Calculated properties

| Formula | Symmetry | Case | Functional | Remark | Formation enthalpy [eV per atom] |
|---|---|---|---|---|---|
| ScSbIn2O6 | R3, #146 | periodic 2/2 multilayer | MACE-MPA-0 (machine-learned potential) | - | -2.1 |
| Rb2ZrI3Br3 | R-3m, #166 | periodic 2/2 multilayer | PET-OMat-S (machine-learned potential) | - | -1.6 |
| LiPdAu | P-4m2, #115 | periodic 2/2 multilayer | r2SCAN | - | -0.3 |
| CrAu5 | Cmmm, #65 | - | PBEsol | - | 0.1 |
| HfTiS4 | P-3m1, #164 | periodic 2/2 multilayer | LDA | doubtful: it includes the strain energy of another functional's geometry | -1.4 |
| In8BiSb | P-3m1, #164 | periodic 1/1 multilayer | rSCAN | doubtful: it includes the strain energy of another functional's geometry | 0.1 |
| PtNi3 | P6_3/mmc, #194 | - | PBEsol | - | 0.0 |
| Mn2Rh2Co2AlGa | P-4m2, #115 | periodic 2/2 multilayer | HSE06 | doubtful: it includes the strain energy of another functional's geometry | -0.6 |
| Sn2Ge2SeSTe2 | Pm, #6 | periodic 1/1 multilayer | PBEsol | - | -0.3 |
| TaFe2Ni2Zn | Imm2, #44 | periodic 1/1 multilayer | PBEsol | - | -0.1 |
| Ba2SrMgSe2S2 | P2/m, #10 | periodic 2/2 multilayer | r2SCAN | - | -2.1 |
| Fe3CoAl4 | P4/mmm, #123 | - | SevenNet-l3i5 (machine-learned potential) | - | -0.5 |
| Ba2ScBiN6 | P4/mmm, #123 | periodic 1/1 multilayer | r²SCAN+SOC | - | 0.4 |
| Pd2Pt2SiGe | P3m1 | 1 + 1 superlattice | OFR2 | doubtful: it includes the strain energy of another functional's geometry | -0.6 |
| CdZn2BiSb | P3m1, #156 | periodic 3/3 multilayer | LDA | doubtful: it includes the strain energy of another functional's geometry | 0.2 |
| MoWAl10 | P321, #150 | periodic 2/2 multilayer | PBEsol | - | -0.2 |